Crystal	System	Method	Remark	Bader charge of the reacting Si atom at the transition state [e]	Bader charge of the reacting O atom at the transition state [e]	Bader charge of the reacting Zr atom at the transition state [e]	Bader charge of the reacting N atom at the transition state [e]
OH-terminated amorphous SiO₂ (4.1 OH nm⁻²)	reaction [C2H3O2]* + Zr(NMe2)4 → NMe2* + [C2H3O2]Zr(NMe2)3 (Zr(NMe2)4 = tetrakis(dimethylamido)zirconium) at a full inhibitor layer of acetic acid (bound by AcOH + OH* → C2H3O2* + H2O; 3.4 per nm²), less one molecule per cell,, simulation cell cross-section 1.45 nm²	r2SCAN+rVV10	an unconfirmed saddle; one patch of a glass that a learned potential made; the slab has a lower form	3.27	-1.33	2.43	-1.52